Calculated properties

compound, space group, functional, remark, result
InGaAl2P4, No. 160, GW (G₀W₀@PBE), -, theoretical minimum vertical band gap 2.154 eV
VNbN2, P-6m2, DFT (PBE), doubtful, density of electronic states g(E) within roughly 0.2 eV on either side of the Fermi level 0.149 states/eV per atom